Simulation summary

Task: estimate the a mean-field microkinetic model on optB88-vdW//rev-vdW-DF2 (worse than guessing on published processes) result for thermal ALD of NbSi2 on Si-terminated NbSi2(10-12) from NbCp(CO)4, then SiH2Cl2 (doses: 10 Pa for 2 s then 100 Pa for 10 s, with 5 s purges) (remark: this model missed its lab check; the model has no sink for the precursor's carbon, so any that stays limits growth; saturation is unsure, as dense layers rebuild the surface; no growth of NbSi2, with solid SiC favoured; that may be false, as this functional puts deposition too far uphill).
Answer: net growth per cycle (GPC) of Nb at 400 °C -0.094 atoms/nm² and net growth per cycle (GPC) of Si at 400 °C -0.19 atoms/nm²